Computed values

According to MACE-MPA-0 (machine-learned potential), MgCdNi4Ga2 (Cmmm, No. 65) has a bulk modulus of 126 GPa.